First-principles data

InScAl2O6 [P21/c] (-0.5% biaxial strain in the (001) plane) was studied in PET-MAD-S 1.6 (machine-learned potential), where its lowest zone-centre optic mode frequency (negative when imaginary) equals -108.5 cm-1. Within Stillinger-Weber (force field), Cd5ZnS5Se [P31m, No. 157] is found to have a lowest zone-centre optic mode frequency (negative when imaginary) of 93.72 cm-1. ω-Nb was studied in PBEsol, where its lowest zone-centre optic mode frequency (negative when imaginary) equals -174.8 cm-1. α-MgCl2 [R-3m] was studied in r2SCAN+D4, where its lowest zone-centre optic mode frequency (negative when imaginary) equals 163.4 cm-1. Mg2HfGeO6 [R3] was studied in SevenNet-0 (machine-learned potential), where its lowest zone-centre optic mode frequency (negative when imaginary) equals 139.0 cm-1. Within r2SCAN+rVV10, PtSe2 [P-3m1] (on the lattice of PtS2) (remark: doubtful: it relaxed to a cell whose proportions differ from the given one's by over 8%) is found to have a lowest zone-centre optic mode frequency (negative when imaginary) of 183.6 cm-1. Within PBE, Pb2ZrHfO6 [R3m, No. 160] is found to have a lowest zone-centre optic mode frequency (negative when imaginary) of -64.03 cm-1, an average ε_∞ of 5.820, a n_∞ (orientational average) of 2.413 and a birefringence n_∥ − n_⊥ relative to the optic axis of -0.054. In2PN [P3m1, No. 156] was studied in MACE-MPA-0 (machine-learned potential), where its lowest zone-centre optic mode frequency (negative when imaginary) equals 62.50 cm-1.